Calculated properties

PET-MAD-S 1.6 (machine-learned potential) predicts that Zr5Al2C3 (R-3m) (+1.6% equibiaxial strain in (11-20)) has a strain energy Es of 7.487 meV atom⁻¹ and an average in-plane stress (σxx + σyy)/2 (tensile > 0) of 4.445 GPa.
PBEsol gives ScGaN2 (R-3m) (+0.5% equibiaxial strain in (0001)) an εzz (z normal to the (0001) plane) of -0.241 %.